Calculated properties

r2SCAN meta-GGA gives gahnite (Al₂ZnO₄) (+3.6% biaxial strain in the (111) plane) an effective mass of electrons of 0.35 mₑ. DFT (PBEsol) gives Mo₄Ru₂Nb₃ in P3̄m1 a Voigt–Reuss–Hill shear modulus of 98.93 GPa, a modulus of elasticity (Hill average) of 262.7 GPa, an elastic stiffness coefficient c12 of 179.4 GPa, an elastic stiffness coefficient c13 of 199.3 GPa, an elastic stiffness coefficient c33 of 380.9 GPa and an elastic stiffness coefficient c44 of 108.1 GPa. r2SCAN meta-GGA predicts that MgSr₄Ba in Amm2 has a formation enthalpy of 0.06 eV atom⁻¹. r2SCAN meta-GGA predicts that Sn₂YLaSb₂O₁₂ in P31m (+0.75% biaxial strain in the (0001) plane) has a strain energy Es of 1.290 meV atom⁻¹ and a direction-averaged in-plane stress σip (positive for tension) of 2.167 GPa. rVV10 predicts that C₆H₁₀Br₂N₂Pt in P2₁/c (at 4 GPa) has a mh* (harmonic average over directions) of 1.952 mₑ. AM05 gives K2In2S3Te in C2 a mh* (harmonic average over directions) of 0.800 mₑ. Experiment gives PuF3 (P63/mmc) a = 4.095, c = 7.254 Å (LaF3 type (tysonite)) and a density of 9.488 g/cm³. DFT (PBEsol) predicts that PuF₃ in P6₃/mmc has a unit-cell edge length a of 4.070 Å, a cell length c of 7.110 Å, a density ρ of 9.800 g/cm^3 and a mean nearest-neighbor separation of 2.342 Å. DFT (PBEsol) gives BaMg2LaFe in P4/mmm a volume of 27.3 Å3/atom. LDA+U gives Pt₃NiO₈ in P3̄m1 (+2.25% biaxial strain in the (0001) plane) an effective mass of electrons of 2.36 mₑ. HSE06 hybrid DFT predicts that ZnCdMg₂S₄ in P3m1 (-1.2% biaxial strain in the (0001) plane) has a calculated E_gap of 3.00 eV. DFT (PBEsol) gives GaNiAgSc in F4̄3m an average DOS within approximately ±0.2 eV of the Fermi level of 0.588 states/eV per atom, an average Fermi velocity of 4.413 10⁵ m/s and an E − E(P63mc) of 46.60 meV atom⁻¹. DFT (PBEsol) gives Zn₃La₄ in R3̄ an elastic stiffness coefficient c33 of 79.92 GPa, an elastic stiffness coefficient c44 of 13.91 GPa, a νH of 0.345, a polycrystalline P-wave velocity of 3.139 km/s, a speed of sound (shear waves, polycrystal) of 1.528 km/s and a θD^el of 172.8 K.